DFT results

[r2SCAN+D4] lithium dihydrogen phosphate (LiH2PO4) (C2): net magnetization = 0.00 μB per atom
[r²SCAN] Y3Cd2Ga4Ge2 (P-3m1), (01-13)-oriented surface: WF = 4.16 eV
[HSE06, as a correction to r2SCAN+rVV10] Ge3Se5F2 (C2221), (010)-oriented surface: ionisation energy (IE) of the most stable crystal face calculated with HSE06 = 7.82 eV, electron affinity χ calculated with HSE06 = 5.22 eV
[r2SCAN+rVV10] La5Zn3P3O5Br2 (P4/nmm): K0 = 63 GPa
[r²SCAN] KTl3Bi2O2(BO3)2 (P1): enthalpy of formation = -1.60 eV per atom
[r2SCANh] PbCu16In8B7Se31Br (P1): mass per unit volume = 5.81 g/cm3
[r²SCAN] HfNbBC (Cmcm), (101) surface: WF = 3.86 eV
[r²SCAN] La7Cu6RhO21 (R-3): atomic volume = 11.7 A^3/atom